Ru₄CoNi₅ (P2/m) was studied in PBEsol, where its Co–neighbour distance averaged over the 12 closest atoms equals 2.518 Å and its Ni–neighbour distance averaged over the 12 closest atoms equals 2.544 Å.